{"compound": "OH-terminated α-cristobalite SiO2(101) with 4.9 single Si-OH groups per nm²", "system": "band of the skeletal bend at CH bonded to two C and Ru (mixed with the bend of CH bonded to two C and Ru; skeletal bend at Ru bonded to five C and two O; the higher in wavenumber of 2 such; one mode per cell) at the reacting site after the step O-H* + RuCp2 → O-Ru(C5H5)* + CpH, 1.6 nm² cell", "method": "rev-vdW-DF2", "remark": "such values missed their lab check in r2SCAN+rVV10; the product may have lower forms", "harmonic wavenumber [cm-1]": 799}
{"compound": "diamond-cubic Ge", "space_group": "Fd-3m", "system": "interstitial C, at the measured lattice, charge +1, C2v symmetry, local vibrational mode: the 2nd highest of 2", "method": "HSE06", "harmonic wavenumber (64-site cell, one k-point) [cm-1]": 750}
{"compound": "otherwise H-covered Si(001)-2×1", "system": "band of the antisymmetric deformation of SiH3 bonded to Si (mixed with the antisymmetric deformation of SiH3 bonded to Ge; 2 modes per cell) at the reacting site after the step Si2H6(g) → SiH3* + SiH3* (at the two atoms of one dimer (bare Si and bare Ge)), 2.4 nm² cell", "method": "PBEsol", "remark": "the product may have lower forms", "harmonic wavenumber (intensity-weighted mean) [cm-1]": 882}
{"compound": "beta-Si3N4", "space_group": "#176", "system": "N_i, charge +2, Cs symmetry, local vibrational mode: the only one, mainly a stretch of N-N", "method": "RPBE at r²SCAN's lattice", "harmonic wavenumber [cm-1]": 1866}
{"compound": "monoclinic HfO2", "space_group": "#14", "system": "(Si_Hf + Al_Hf) complex, charge -1, C1 symmetry, local vibrational mode: the 2nd highest of 3", "method": "HSE06 at r²SCAN's lattice", "remark": "its lab check passed, but had no case like this", "harmonic wavenumber [cm-1]": 890}
{"compound": "amorphous Al2O3 surface model (OH coverage = 7.2 nm⁻²)", "system": "band of the rock of CH3 bonded to Si (the higher in wavenumber of 2 such; 3 modes per cell) at the reacting site after the step O-H* + SiMe3(NMe2) → O-SiMe3* + HNMe2, 1.1 nm² cell", "method": "r²SCAN+rVV10", "remark": "such values missed their lab check in r2SCAN+rVV10; one small patch, and a learned potential made the glass; the product may have lower forms", "harmonic wavenumber (intensity-weighted mean) [cm-1]": 852, "harmonic wavenumber with D in place of H [cm-1]": 732}
{"compound": "fully OH-covered Si-face 4H-SiC(0001) surface (one OH on each surface Si)", "system": "band of the O-H stretch of hydrogen-bonded OH bonded to Si (one mode per cell) at the reacting site after the step O-H* + SiMe3(NMe2) → O-SiMe3* + HNMe2, 1.0 nm² cell", "method": "rev-vdW-DF2", "remark": "an idealized termination; the product may have lower forms", "harmonic wavenumber [cm-1]": 3602}